First-principles data

Q: What does PET-OMat-S (machine-learned potential) give for BaFeSTe in No. 25 (remark: doubtful: it relaxed to a cell whose proportions differ from the given one's by over 8%; without LO-TO splitting)?
A: The highest-frequency Γ mode without LO–TO splitting is 347 cm-1.